| crystal | symmetry | case | theory | remark | defect formation energy [eV] |
|---|---|---|---|---|---|
| As2 Ga1 Se3 Y6 | C2/m | neutral carbon interstitial, supercell size: 36 atoms, reference: pure elements | PBEsol | doubtful: it relaxed to a cell whose proportions differ from the given one's by over 8% | 1.24 |
| Te1 Zr2 | C2/m | neutral zirconium-on-tellurium antisite defect (site 2 of 2), supercell size: 36 atoms, chemical potential limit: Zr-rich | r²SCAN | - | 1.67 |